First-principles data

formula, case, theory, remark, thermochemical threshold energy at 0 K [eV]
gas-phase dissociative ionization e⁻ + Hguan → guan⁺ (rearranged) + H + 2 e⁻, "parent molecule: N,N'-diisopropyl-N'',N''-dimethylguanidine, guan: the neutral radical of the N,N'-diisopropyl-2-dimethylamidoguanidinato ligand", r2SCAN-D4//ωB97X-D3(BJ), -, 9.44
the gas-phase dissociative electron attachment e⁻ + Mn(MeCp)(CO) → Mn(CO) + MeCp⁻, -, ωB97M-V//ωB97X-D3(BJ), "not checked against measurements; a ligand is only loosely held, with no true bond", 1.14
gas-phase dissociative electron attachment e⁻ + BMe(PH3) → B(PH3) + CH3⁻, -, CCSD(T)//ωB97X-D3(BJ), not checked against measurements; a ground state's spin is unsure, 3.46
gas-phase dissociative electron attachment e⁻ + GaH(OMe)2 → Ga(OMe)2 + H⁻, -, ωB97M-V//ωB97X-D3(BJ), not checked against measurements, 2.63
gas-phase ion-pair formation e⁻ + SnCl3(OEt) → SnCl2(OEt)⁺ + Cl⁻ + e⁻, -, ωB97M-V//ωB97X-D3(BJ), not checked against measurements, 8.22
the gas-phase dissociative ionization e⁻ + IrI4 → IrI3⁺ + I + 2 e⁻, -, CCSD(T)//ωB97X-D3(BJ), "not checked against measurements; includes a large, rough spin-orbit shift; a ground state's spin is unsure", 9.90
electron-induced dipolar dissociation of gaseous SnH3Cl into H⁻ and SnH2Cl⁺, -, B2GP-PLYP-D3(BJ)//ωB97X-D3(BJ), not checked against measurements, 10.38
neutral loss of CO on electron ionization of gaseous RuCl2(CO)2 (products: RuCl2(CO)⁺ + CO + 2 e⁻), -, r2SCAN-D4//ωB97X-D3(BJ), not checked against measurements; a ground state's spin is unsure, 10.96
dissociative electron attachment to gas-phase YOF yielding O⁻ and YF, -, CCSD(T)//ωB97X-D3(BJ), not checked against measurements, 4.64
gas-phase ion-pair formation e⁻ + Zn(iPr)2 → Zn(iPr)⁻ + iPr⁺ + e⁻, -, B2GP-PLYP-D3(BJ)//ωB97X-D3(BJ), not checked against measurements, 9.06
dissociative electron capture by gaseous FeH(CO) to give Fe(CO)⁻ and atomic hydrogen, -, ωB97M-V//ωB97X-D3(BJ), not checked against measurements; spin-contaminated, 2.31
the gas-phase dissociative ionization e⁻ + IrOF → IrO + F⁺ + 2 e⁻, -, CCSD(T)//ωB97X-D3(BJ), not checked against measurements; some of this molecule's thresholds have a large triples correction; a ground state's spin is unsure, 22.84
gas-phase reaction e + TaH2Cl2 → TaH2Cl + Cl⁺ + 2e, -, PBE0-D3(BJ)//ωB97X-D3(BJ), not checked against measurements, 17.96
gas-phase dissociative ionization e⁻ + cyclohexene → C6H9⁺ (SMILES [CH]1C=CCCC1) + H + 2 e⁻, -, PBE0-D3(BJ)//ωB97X-D3(BJ), -, 10.33
gas-phase dissociative ionization e⁻ + SeEtF → SeF⁺ + C2H5 + 2 e⁻, -, r2SCAN-D4//ωB97X-D3(BJ), not checked against measurements, 12.25
the gas-phase dissociative electron attachment e⁻ + AlCpH → AlCp + H⁻, -, ωB97M-V//ωB97X-D3(BJ), not checked against measurements, 0.27
the gas-phase dissociative ionization e⁻ + Hf(NEtMe)2 → Hf(NEtMe) + NEtMe⁺ (rearranged) + 2 e⁻, -, B2GP-PLYP-D3(BJ)//ωB97X-D3(BJ), not checked against measurements, 9.12
"dissociative electron ionisation of an isolated AlCl(NH2)2 molecule into Al(NH2)2⁺, atomic chlorine and 2 outgoing electrons", -, ωB97M-V//ωB97X-D3(BJ), not checked against measurements, 11.83
reaction Sc(NH2)3(g) + e⁻ → Sc(NH2)2⁺(g) + NH2⁻(g) + e⁻, -, r2SCAN-D4//ωB97X-D3(BJ), not checked against measurements, 9.32
electron-induced dipolar dissociation of gaseous MnBr(CO) into Br⁻ and Mn(CO)⁺, -, CCSD(T)//ωB97X-D3(BJ), not checked against measurements; spin-contaminated, 6.92
gas-phase reaction e + AlF3 → AlF2 + F⁺ + 2e, -, B2GP-PLYP-D3(BJ)//ωB97X-D3(BJ), not checked against measurements, 23.95
"dissociative electron ionisation of an isolated Ta(O)H2 molecule into Ta(O)H⁺, atomic hydrogen and 2 outgoing electrons", -, r2SCAN-D4//ωB97X-D3(BJ), not checked against measurements; a ground state's spin is unsure, 11.06
dissociative electron attachment to gas-phase InH2(NH2) yielding H⁻ and InH(NH2), -, PBE0-D3(BJ)//ωB97X-D3(BJ), not checked against measurements, 2.35
gas-phase dissociative electron attachment e⁻ + SiMe3(SH) → SiMe2(SH) + CH3⁻, -, ωB97M-V//ωB97X-D3(BJ), not checked against measurements, 3.90